With r2SCAN meta-GGA, we obtain for anti-CdI2-type ditantalum carbide a phonon-limited resistivity at 300 K along the best direction in r2SCAN of 12.09 μΩ cm, a ratio of the highest to the lowest resistivity by direction in r2SCAN of 1.26, a phonon-limited resistivity at 77 K by Ziman's formula in r2SCAN of 1.85 μΩ cm, a rise of the phonon-limited resistivity with temperature at 300 K in r2SCAN of 0.41 % per K, a Drude lifetime of the electrons at 300 K of 23.6 fs and a plasma energy in r2SCAN of 3.85 eV.
With r2SCAN meta-GGA, we obtain for rock-salt scandium monophosphide (space group Fm-3m, #225) a phonon-limited resistivity at 300 K along the best direction in r2SCAN of 15.60 μΩ cm, a ratio of the highest to the lowest resistivity by direction in r2SCAN of 1, a phonon-limited resistivity at 77 K by Ziman's formula in r2SCAN of 0.90 μΩ cm, a rise of the phonon-limited resistivity with temperature at 300 K of 0.43 % per K, a Drude lifetime of the electrons at 300 K in r2SCAN of 43.0 fs and a plasma energy in r2SCAN of 2.70 eV.
Calculations on Ti4RhAg (space group P4/mmm) with r2SCAN meta-GGA yield a phonon-limited resistivity at 300 K along the best direction in r2SCAN of 20.40 μΩ cm.
Calculations on NbZn2Ga (space group P4/mmm, #123) with r2SCAN meta-GGA yield a phonon-limited resistivity at 300 K along the best direction in r2SCAN of 6.88 μΩ cm, a ratio of the highest to the lowest resistivity by direction in r2SCAN of 1.1, a phonon-limited resistivity at 77 K by Ziman's formula of 0.88 μΩ cm, a rise of the phonon-limited resistivity with temperature at 300 K in r2SCAN of 0.37 % per K, a Drude lifetime of the electrons at 300 K in r2SCAN of 27.5 fs and a plasma energy in r2SCAN of 5.01 eV.
Calculations on Ba5Zn2Ga3Pb (space group P-6m2, #187) with r2SCAN meta-GGA yield a phonon-limited resistivity at 300 K along the best direction in r2SCAN of 42.12 μΩ cm.
Calculations on MgZnGe (space group F-43m) with r2SCAN meta-GGA yield a phonon-limited resistivity at 300 K along the best direction in r2SCAN of 20.05 μΩ cm, a ratio of the highest to the lowest resistivity by direction in r2SCAN of 1, a phonon-limited resistivity at 77 K by Ziman's formula in r2SCAN of 3.34 μΩ cm, a rise of the phonon-limited resistivity with temperature at 300 K in r2SCAN of 0.36 % per K, a Drude lifetime of the electrons at 300 K in r2SCAN of 18.0 fs and a plasma energy in r2SCAN of 3.68 eV.
Calculations on NbBeB (space group P6_3/mmc, #194) with r2SCAN meta-GGA yield a phonon-limited resistivity at 300 K along the best direction in r2SCAN of 10.89 μΩ cm, a ratio of the highest to the lowest resistivity by direction in r2SCAN of 1.04, a phonon-limited resistivity at 77 K by Ziman's formula in r2SCAN of 0.76 μΩ cm, a rise of the phonon-limited resistivity with temperature at 300 K in r2SCAN of 0.482 % per K, a Drude lifetime of the electrons at 300 K in r2SCAN of 51.1 fs and a plasma energy in r2SCAN of 2.93 eV.
With r2SCAN meta-GGA, we obtain for rock-salt ThN (space group Fm-3m) a phonon-limited resistivity at 300 K along the best direction in r2SCAN of 21.23 μΩ cm, a ratio of the highest to the lowest resistivity by direction in r2SCAN of 1, a phonon-limited resistivity at 77 K by Ziman's formula in r2SCAN of 2.64 μΩ cm, a rise of the phonon-limited resistivity with temperature at 300 K in r2SCAN of 0.39 % per K, a Drude lifetime of the electrons at 300 K of 5.2 fs and a plasma energy in r2SCAN of 6.67 eV.
With r2SCAN meta-GGA, we obtain for MoBeB (space group P6_3/mmc, #194) a phonon-limited resistivity at 300 K along the best direction in r2SCAN of 7.93 μΩ cm, a ratio of the highest to the lowest resistivity by direction in r2SCAN of 1.47, a phonon-limited resistivity at 77 K by Ziman's formula in r2SCAN of 0.85 μΩ cm, a rise of the phonon-limited resistivity with temperature at 300 K in r2SCAN of 0.431 % per K, a Drude lifetime of the electrons at 300 K in r2SCAN of 13.6 fs and a plasma energy in r2SCAN of 5.97 eV.
Calculations on RhAl5 (space group I4/mcm, #140) with r2SCAN meta-GGA yield a phonon-limited resistivity at 300 K along the best direction in r2SCAN of 42.87 μΩ cm.
Calculations on Pd5Cu2In (space group P4/mmm, #123) with r2SCAN meta-GGA yield a phonon-limited resistivity at 300 K along the best direction in r2SCAN of 6.57 μΩ cm, a ratio of the highest to the lowest resistivity by direction in r2SCAN of 1.02, a phonon-limited resistivity at 77 K by Ziman's formula in r2SCAN of 1.25 μΩ cm, a rise of the phonon-limited resistivity with temperature at 300 K in r2SCAN of 0.351 % per K, a Drude lifetime of the electrons at 300 K of 26.9 fs and a plasma energy in r2SCAN of 5.22 eV.
Calculations on ZrTaTcOs (space group F-43m, #216) with r2SCAN meta-GGA yield a phonon-limited resistivity at 300 K along the best direction in r2SCAN of 6.54 μΩ cm, a ratio of the highest to the lowest resistivity by direction in r2SCAN of 1, a phonon-limited resistivity at 77 K by Ziman's formula in r2SCAN of 0.82 μΩ cm, a rise of the phonon-limited resistivity with temperature at 300 K in r2SCAN of 0.375 % per K, a Drude lifetime of the electrons at 300 K in r2SCAN of 48.7 fs and a plasma energy in r2SCAN of 3.92 eV.
Calculations on Li2NiSi (space group F-43m, #216) with r2SCAN meta-GGA yield a phonon-limited resistivity at 300 K along the best direction in r2SCAN of 7.90 μΩ cm, a ratio of the highest to the lowest resistivity by direction in r2SCAN of 1, a phonon-limited resistivity at 77 K by Ziman's formula in r2SCAN of 0.86 μΩ cm, a rise of the phonon-limited resistivity with temperature at 300 K in r2SCAN of 0.40 % per K, a Drude lifetime of the electrons at 300 K in r2SCAN of 12.5 fs and a plasma energy in r2SCAN of 7.05 eV.
Calculations on Zr4Re3 (space group P6/mmm) with r2SCAN meta-GGA yield a phonon-limited resistivity at 300 K along the best direction in r2SCAN of 30.60 μΩ cm.
Calculations on LiHfSiAs (space group P4/nmm, #129) with r2SCAN meta-GGA yield a phonon-limited resistivity at 300 K along the best direction in r2SCAN of 11.73 μΩ cm, a ratio of the highest to the lowest resistivity by direction in r2SCAN of 6.62, a phonon-limited resistivity at 77 K by Ziman's formula in r2SCAN of 1.65 μΩ cm, a rise of the phonon-limited resistivity with temperature at 300 K in r2SCAN of 0.40 % per K, a Drude lifetime of the electrons at 300 K in r2SCAN of 23.0 fs and a plasma energy in r2SCAN of 3.60 eV.
Calculations on LaSn2 (space group Cmmm) with r2SCAN meta-GGA yield a phonon-limited resistivity at 300 K along the best direction in r2SCAN of 28.59 μΩ cm, a ratio of the highest to the lowest resistivity by direction in r2SCAN of 1.95, a phonon-limited resistivity at 77 K by Ziman's formula of 8.17 μΩ cm, a rise of the phonon-limited resistivity with temperature at 300 K in r2SCAN of 0.34 % per K, a Drude lifetime of the electrons at 300 K in r2SCAN of 7.5 fs and a plasma energy in r2SCAN of 4.17 eV.